When CuZr (Cm) (-1.5% uniaxial strain along [001]) is calculated with r²SCAN, the D(E) averaged from about 0.2 eV below to about 0.2 eV above EF is 0.878 states/eV per atom, the elastic strain energy is 0.906 meV per atom and the uniaxial stress σ (positive in tension) is -1.003 GPa.
When Ni2In3 (P-3m1) is calculated with v2-sregTM, the D(E) averaged from about 0.2 eV below to about 0.2 eV above EF is 0.340 states/eV per atom.
We ran r2SCAN+D3(BJ) on LaYAsSb (R3m) and found that its D(E) averaged from about 0.2 eV below to about 0.2 eV above EF is 0.101 states/eV per atom.
When TeO2Br2 (P4/mmm) is calculated with PBEsol+D3(BJ), the D(E) averaged from about 0.2 eV below to about 0.2 eV above EF is 0.643 states/eV per atom.
When Mn2Fe5Pt (P4mm) is calculated with WC, the D(E) averaged from about 0.2 eV below to about 0.2 eV above EF is 1.016 states/eV per atom, the spin polarisation in the vicinity of the Fermi level is 25.01 % and the maximum spin magnetic moment on a single atom is 2.959 Bohr magnetons.
When BaNiPb2 (Cmcm) (+1% uniaxial strain along [100], other dimensions held) is calculated with r²SCAN, the D(E) averaged from about 0.2 eV below to about 0.2 eV above EF is 0.651 states/eV per atom, the elastic strain energy is 0.611 meV per atom and the uniaxial stress σ (positive in tension) is 0.670 GPa.
We ran DFT-LDA on BaMgNi5P2 (P4/mmm) (-0.5% uniaxial strain along [110]) and found that its D(E) averaged from about 0.2 eV below to about 0.2 eV above EF is 0.669 states/eV per atom.
We ran GGA-PBEsol on NbSi3C2Ge2 (P-4m2) (remark: doubtful) and found that its D(E) averaged from about 0.2 eV below to about 0.2 eV above EF is 0.321 states/eV per atom.
When SnSe2 (R-3m) is calculated with DFT-LDA (remark: doubtful: it relaxed to a cell whose proportions differ from the given one's by over 8%), the D(E) averaged from about 0.2 eV below to about 0.2 eV above EF is 0.250 states/eV per atom, the mean Fermi speed is 3.574 10⁵ m/s, the polycrystalline shear modulus in the Voigt-Reuss-Hill approximation is 18.01 GPa, the Young's modulus E in the Hill approximation is 46.34 GPa, the single-crystal elastic constant C11 is 103.4 GPa and the single-crystal elastic constant C12 is 33.32 GPa.
We ran PBEsol+SOC on MnFeSi2 (P4/mmm) and found that its D(E) averaged from about 0.2 eV below to about 0.2 eV above EF is 0.775 states/eV per atom.
When Nb4Mo3Ru (Pmmm) (+1% biaxial strain in the (001) plane) is calculated with r2SCAN-L, the D(E) averaged from about 0.2 eV below to about 0.2 eV above EF is 0.609 states/eV per atom.
We ran HSE on U3Si (I4/mmm) (started as Fmmm) and found that its D(E) averaged from about 0.2 eV below to about 0.2 eV above EF is 1.111 states/eV per atom.
We ran WC on antiperovskite Sc3InN (Pm-3m) (at 6 GPa) and found that its D(E) averaged from about 0.2 eV below to about 0.2 eV above EF is 0.435 states/eV per atom.
When Mn2FeSi (F-43m) is calculated with r²SCAN, the D(E) averaged from about 0.2 eV below to about 0.2 eV above EF is 0.438 states/eV per atom, the mean Fermi speed is 4.407 10⁵ m/s, the spin polarisation in the vicinity of the Fermi level is 13.08 % and the maximum spin magnetic moment on a single atom is 3.185 Bohr magnetons.
When K2In (P6/mmm) is calculated with WC, the D(E) averaged from about 0.2 eV below to about 0.2 eV above EF is 0.683 states/eV per atom and the mean Fermi speed is 3.563 10⁵ m/s.
We ran r²SCAN on FeIrPt6 (I4/mmm) and found that its D(E) averaged from about 0.2 eV below to about 0.2 eV above EF is 0.721 states/eV per atom, its spin polarisation in the vicinity of the Fermi level is 10.21 % and its maximum spin magnetic moment on a single atom is 3.510 Bohr magnetons.